crystal	symmetry	case	functional	volume per atom [A^3/atom]
BaCN2	R-3m	+0.5% biaxial strain in the (0001) plane	PET-OMat-S (machine-learned potential)	21